[optB86b-vdW on r2SCAN geometries] Nb4N3 (niobium nitride) in I4/mmm, #139, solute Os atoms, Δμi ≤ 0 and vacancy E_f ≥ 0 as the only bounds on the rich limits, no limits from other compounds (remark: not checked against measurements): activation energy for interstitial diffusion at equilibrium under Nb-rich conditions, referenced to the most stable site = 6.09 eV, activation energy for interstitial diffusion at equilibrium under N-rich conditions, referenced to the most stable site = 8.11 eV
[HSEsol] baddeleyite-type hafnia, scandium-lithium pair (Sc(Hf)–Li(i)), most favourable atomic arrangement for each defect charge (remark: the supercell may bias an open shell's anisotropy; not checked against measurements): P_min (q = +1, EF at VBM), lowest principal value of the elastic dipole tensor Pij (P > 0 for expansion) = -3.8 eV, P2 (principal elastic dipole components ordered P1 ≤ P2 ≤ P3, positive = expansive), q = +1, EF = E_VBM = -0.7 eV, largest principal value of the elastic dipole tensor in charge state +1 with the Fermi level at the VBM (positive for lattice expansion) = 7.4 eV
[PW6B95-D3(BJ) on a saddle from the learned potential OrbMol-v2] gas-phase ligand exchange PtH2(CH3)Cp + AlH3 → PtH3Cp + AlH2(CH3) (remark: not checked against measurements; DFT didn't confirm this saddle): electronic energy of the transition state for step 2 of 2 on the singlet pathway relative to the separated reactants = -25.1 kJ mol⁻¹
[HSE06-D3(BJ)//r2SCAN+rVV10 with a ωB97M-V cluster correction] β-Si3N4(0001) with a mixed termination of 6.0 NH and 6.0 F per nm², etch step H(g) → H (on the site's own Si), with the surface's N-Si parted (the first reaction of H• near the Si-N back bond (to *NH) of (*N)2(*NH)SiF), 1.50 nm² surface cell (remark: r2SCAN+rVV10 missed its lab check on barriers; a lower path may exist; another bond may react more easily; semilocal DFT tends to lower or remove radicals' barriers; the saddle may be that of another motion): activation energy from the adsorbed state = 1.77 eV, ΔETS vs. isolated reactants = 1.77 eV, backward activation energy Ea,b = 0.41 eV, overall barrier height (largest energy of any state relative to any preceding state) = 1.77 eV
[rev-vdW-DF2] bilayer of GaSe-type Ga2SSe (S-Ga-Ga-Se from the bottom) on SnS2 in AbC BaaB stacking, stacking listed bottom to top, anions in uppercase, layers strained to a common in-plane lattice constant (remark: not checked against measurements): electrostatic potential of the top vacuum region relative to the bottom one = 278.4 mV, frequency of the shearing vibration between rigid layers = 16.8 1/cm, rigid-layer breathing mode frequency = 29.1 1/cm
[DFT (r2SCAN)] 4H-silicon carbide, complex of vanadium incorporated on the silicon sublattice and a carbon interstitial, 4H polytype, charge +1, C3v symmetry, local vibrational mode: the only one, mainly a stretch of C-C (remark: the ground state's spin is unsure): ¹²C→¹³C isotope shift of the harmonic frequency for the defect's C atom = -37.2 1/cm, ¹²C→¹³C isotope shift of the harmonic frequency for one C atom 1.32 Å from the defect's C = -23.9 1/cm
[ωB97M-V/SMD//B3LYP-D4] the first intermediate in the aqueous cleavage of the Si-O bond of SiF3-OAl(OH)3⁻ (a cluster model of a silicate of Al) by HF, 3 further explicit waters, etchant at 1 mol/L, associative path; at this point: adduct: WBI of the Si–O bond to the leaving group = 0.78, partial charge on the central Si from IAO population analysis = 2.03 e, IAO partial charge of the leaving oxygen atom = -1.08 e
[DFT (r2SCAN)] gallium(III) phosphide (GaP), rhenium incorporated on the gallium sublattice (Re(Ga)), spin state with total moment 1 μB for defect charge +1 and 0 μB for defect charge 0 (remark: such values missed their lab check): emission bandwidth at 0 K for electron capture by a center of charge +1 = 0.12 eV
[hybrid DFT (HSE06)] aluminum nitride (AlN), zinc-zinc pair (Zn(Al)–Zn(Al)), charge +1, spin 3/2, about Cs symmetry, nucleus: Al with 4 N at 1.87 to 1.91 Å, 1.91 Å from the atom with the most spin, mean of 2 alike, the lower in isotropic coupling's size of 2 such: aluminum-27 nuclear quadrupole coupling eQV_zz/h = 4.85 MHz, asymmetry parameter of the electric-field-gradient (EFG) tensor = 0.46, site spin magnetisation (Voronoi-cell integration) = -0.003 electrons, net s-electron spin within the atom's projector augmented-wave sphere = -0.003 electrons, p-projected spin magnetization within the atom's PAW sphere = -0.004 electrons, d-orbital spin population in the atom's PAW sphere = 0.003 electrons
[hybrid DFT (HSE06)] gallium(III) nitride (GaN), manganese-vacancy pair (Mn(Ga)–V(Ga)), charge +2, spin 5/2, about Cs symmetry, nucleus: Mn with 4 N at 1.68 to 1.87 Å, part of the defect and with the most spin (remark: transition-metal guests' couplings missed their lab check; a state with opposed spins is lower; the ground state is unsure; the orbital term is left out, and may be large): ⁵⁵Mn principal hyperfine coupling constant of smallest magnitude = -9.77 MHz, manganese-55 hyperfine tensor eigenvalue with the second-largest absolute value = -24.9 MHz, ⁵⁵Mn hyperfine matrix eigenvalue with the largest absolute value = -61.0 MHz, core-polarization contribution to the ⁵⁵Mn isotropic hyperfine constant = -108 MHz
[HSE06 on r2SCAN+rVV10 geometries] monoclinic Hf0.5Zr0.5O2 (P21/c) missing 1.56% of its O atoms, with the resulting vacancies uncompensated, εxx = εyy = -2% referred to the polar phase's (111) plane, this phase's own lowest-energy orientation, one SQS realization, Hf16Zr16O63 (remark: not checked against measurements; the monoclinic phase is strongly distorted): energy relative to the polar orthorhombic Pca2_1 film = -15.8 meV per formula unit
[rev-vdW-DF2//r2SCAN+rVV10] MnCl2 (10-14), reaction Mn(CH3CN)* + 2 Cl* → Mn vacancy + MnCl2(CH3CN)(g) at a top Mn atom (originally bonded to 5 Cl), 1.58 nm² surface cell (remark: not checked against measurements): etch product desorption energy = 2.29 eV
[DFT (r2SCAN)] amorphous phase of In-Ga-Zn-O with 1:3:6 cation stoichiometry, H atom (of a hydroxyl; nearest O at 0.984 and 1.66 Å; its O has Zn at 1.96 Å (which has 3 O), In at 2.12 Å (6 O)) at interstitial H (charge -1; as a hydroxyl; nearest metals Zn at 2.3 Å, Zn at 2.3 Å, Zn at 2.6 Å, Zn at 2.7 Å and In at 2.8 Å) (remark: such values missed their lab check, which had only other elements; a learned potential made the glass; metals trap two of the electrons, and in HSE06 such forms are almost never as stable as charge +1): C_Q(²H) = 0.224 MHz, EFG tensor asymmetry = 0.06
[HISS] rutile titania in P42/mnm, #136, osmium incorporated on the titanium sublattice (Os(Ti)), spin state with total moment 0 μB for defect charge +4 and 1 μB for defect charge +3 (remark: an unsure charge correction; depends on the cell's size; such barriers missed their lab check, and real ones can be far lower): classical barrier for electron capture at charge state +4 (configuration-coordinate diagram) = 2.05 eV, Eb (Marcus), electron capture, q = +4 = 1.64 eV
[hybrid DFT (HSE06)] zinc(II) oxide (ZnO), indium-vacancy pair (In(Zn)–V(Zn)), spin state with total moment 1 μB for defect charge 0 and 0 μB for defect charge -1 (remark: from an extrapolated curve; such barriers missed their lab check, and real ones can be far lower): classical hole trapping barrier from configuration-coordinate potential energy curves, defect charge -1 before capture = 0.06 eV
[DFT (r2SCAN)] H_i near the HfO2/GaN(0001) interface, 1.0 Å from interface 1 into the amorphous HfO2 layer, Ga-polar GaN(0001) in contact with a-HfO2, +1 charge state bonded to 1 O, -1 charge state bonded to 2 Hf (remark: one site in one model; a metastable level in HSE06; the H stays a proton, with its electrons on the stack's own atoms; not converged with the cell's size; the same calculation in HSE06 missed its lab check): thermodynamic charge-state transition energy (0/-1) from the valence band top of GaN = 0.77 eV